DFT results

## bare RuAl (110) substrate, C atom (bonded to H and 2 C, and to 2 Ru and Al of the surface; one of 3 alike) of intact adsorbed NiCp2, surface coverage 1.00 nm⁻²
PBEsol ΔSCF on r2SCAN+rVV10 geometries results
remark: its lab check passed, but had no case like this; partly dissociated, with a bond stretched by over 18%
BE(C 1s) relative to the Fermi edge with single-line experimental calibration: 284.89 eV

## the reaction Si2H6* + F* → SiH3SiH2* + HF* on Ir(111) precovered with 7.8 F per nm², 1.03 nm² cell
harmonic transition-state theory on optB88-vdW//rev-vdW-DF2 results
remark: the same calculation in rev-vdW-DF2 missed its lab check on clean surfaces' barriers; an adsorbed state may be short-lived; only a state on top of the layer, and a chemisorbed one may have been missed; it may split as it lands; only an estimate, as no saddle converged; may be too fast, as any rise to the separated fragments isn't counted; a reactant or product has no intact minimum
log10(k_f/s⁻¹) at 200 °C, per site at unit coverages: 13.0
log10(k_f/s⁻¹) at 300 °C, per site at unit coverages: 13.1
log10(k_f/s⁻¹) at 400 °C, per site at unit coverages: 13.1

## decomposition step of surface-bound cyclic CCHCHCHCHCH to cyclic CCCHCHCHCH plus adsorbed H on Ru(10-15)
harmonic transition-state theory on optB88-vdW//rev-vdW-DF2 results
remark: the same calculation in rev-vdW-DF2 missed its lab check on barriers
base-10 logarithm of the forward reaction rate constant in s⁻¹ at 200 °C: 6.0
base-10 logarithm of the forward reaction rate constant in s⁻¹ at 300 °C: 7.3
base-10 logarithm of the forward reaction rate constant in s⁻¹ at 400 °C: 8.2
base-10 logarithm of the per-site reverse rate constant in s⁻¹ at 300 °C and unit coverages: 7.1

## wurtzite-structure AlN containing 4.17 at.% beryllium and 4.17 at.% hafnium relative to total cations, zero external stress, random alloy modelled by one Al44Be2Hf2N48 SQS
r²SCAN results
remark: not checked against measurements
lattice constant a: 3.120 Å
c-axis length: 4.974 Å

## gaseous diethyl sulfide (Et2S), S atom (bonded to 2 C), free molecule
HSE06 ΔSCF on r2SCAN+rVV10 geometries results
S 2p3/2 CEBE (vs. vacuum, calibrated to one measured line): 168.48 eV
S 2p3/2 core-level shift with respect to S bound to 2 H atoms in gaseous H2S: -1.72 eV

## bare TiN (100) substrate, C atom (bonded to H and 2 N; C-N 1.33 to 1.35 Å) of intact adsorbed 1,2,4-triazole, surface coverage 0.86 nm⁻²
r2SCAN on r2SCAN+rVV10 geometries results
ground-state partial charge on C from Bader analysis: 1.08 e
Q_Bader of C (final state, incl. core-hole charge): -0.29 e
number of electrons gained by the adsorbate on core-hole formation from Bader analysis, which overestimates the charge transfer: 0.92

## polar o-phase (Pca21) ZrO2 (010) film with 4 layers of metal ions and vacuum on both sides, polar axis [001], H2O-covered surfaces (2 H2O/27 Å² each)
one-shot HSE06 on r2SCAN+rVV10 orbitals and geometries results
remark: not checked against measurements; it may have no barrier to the lower form; only metastable
E_rel w.r.t. monoclinic P21/c bulk and H2O(g) at 0 K: 39.1 meV per cation

## AlN(10-10) with Al-NH2 and N-H surface groups, one on each top Al and N atom, reaction N-H* + AlMe2(OiPr) → N-AlMe(OiPr)* + CH4 (first ligand exchange), in-plane supercell area 0.93 nm²
transition-state theory on HSE06-D3(BJ)//r2SCAN+rVV10 results
remark: r2SCAN+rVV10 missed its lab check on barriers; a higher saddle may lie on the way; other bonds change too
log10 of the rate constant in s⁻¹ from the adsorbed state at 100 °C: -2.8
log10 of the rate constant in s⁻¹ from the adsorbed state at 200 °C: 0.4
log10 of the rate constant in s⁻¹ from the adsorbed state at 300 °C: 2.4
log10 of the rate constant in s⁻¹ from the adsorbed state at 400 °C: 3.9